Formula	System	Theory	Remark	Reaction barrier with respect to the adsorbed reactant [eV]	Transition-state energy relative to the separated reactants [eV]	Overall activation barrier including product desorption (maximum energy increase from any state to a subsequent one) [eV]
hydroxylated α-quartz SiO2(0001) with 9.7 geminal silanols per nm²	etch step (*O)2Si(OH)2 + HF(g) + NH3(g) → (*O)2SiF(OH) + H2O(g) + NH3(g) (HF replacing OH, with NH3 as the proton's relay), 1.44 nm² cell	HSE06-D3(BJ)//r2SCAN+rVV10	r2SCAN+rVV10 missed its lab check on barriers; a barrierless path may exist; a higher saddle may lie on the way; the saddle covers only a later part of the step; the saddle may be that of another motion	0.89	-0.44	1.26